At the MACE-MPA-0 (machine-learned potential) level, Li substituting for Ni in Pt3NiAl4 (R3) (1 in 4) shows a ΔE$_{sub}$ of 0.4 eV.
At the PBE level, P at the O position (site 3 of 3) in TiSi$_2$O$_6$ (C2, No. 5) (1 of 24 replaced) shows a ΔE$_{sub}$ of 6.0 eV.
According to PET-OMat-S (machine-learned potential), Te at the I position (site 1 of 2) in β-bismuth(I) iodide (C2/m, No. 12) (1 of 12 replaced) (remark: doubtful: it includes the strain energy of another functional's geometry) has a ΔE$_{sub}$ of 0.6 eV.
According to PBE, Si substituting for Sb (site 3 of 3) in Al6PAs2Sb3 (P3m1) (1 in 12) has a ΔE$_{sub}$ of 0.6 eV.